{"formula": "Ba2O32Ta15", "sg": "R-3", "case": "(0001) slab, terminated by half a layer of Ta over Ba", "xc": "r2SCAN meta-GGA", "work function Φ [eV]": 4.35}
{"formula": "Heusler Co2GaV", "case": "(111) slab, terminated by V over Co", "xc": "r2SCAN meta-GGA", "work function Φ [eV]": 3.44}
{"formula": "Cu7Mn", "sg": "Fm-3m", "case": "(111) slab, terminated by MnCu3 over 4 Cu", "xc": "r2SCAN meta-GGA", "work function Φ [eV]": 4.58}
{"formula": "Hf3ScSi4", "sg": "Pm", "case": "(100) slab, terminated by ScSi over Si", "xc": "r2SCAN meta-GGA", "work function Φ [eV]": 3.57}
{"formula": "Ba9N2Sn3", "sg": "P-3m1", "case": "(10-10) slab, terminated by BaSn over 2 Ba", "xc": "r2SCAN meta-GGA", "work function Φ [eV]": 2.65}
{"formula": "C15 HfNi2", "case": "(110) slab, terminated by Ni over HfNi", "xc": "r2SCAN meta-GGA", "work function Φ [eV]": 4.21}
{"formula": "D022 Al3V", "case": "(001) slab, terminated by VAl over 2 Al", "xc": "r2SCAN meta-GGA", "work function Φ [eV]": 4.52}
{"formula": "BaZnSn2", "sg": "Cmcm", "case": "(010) surface, ending in Zn over 2 Sn", "xc": "r2SCAN meta-GGA", "work function Φ [eV]": 3.95}
{"formula": "Ba3CaZn2", "sg": "P4mm", "case": "(100) slab, terminated by half a layer of Ba2Zn over BaCaZn", "xc": "r2SCAN meta-GGA", "work function Φ [eV]": 2.78}
{"formula": "InNi5P", "sg": "P4/mmm", "case": "(100) slab, terminated by Ni2In over Ni3P", "xc": "r2SCAN meta-GGA", "work function Φ [eV]": 4.35}
{"formula": "SSc2Te", "sg": "R3m", "case": "(01-12) slab, terminated by Te over Sc", "xc": "r2SCAN meta-GGA", "work function Φ [eV]": 3.89}
{"formula": "Ba2CaO6Re", "sg": "P-1", "case": "(100) slab, terminated by half a layer of Ca over BaO2", "xc": "r2SCAN meta-GGA", "work function Φ [eV]": 1.91}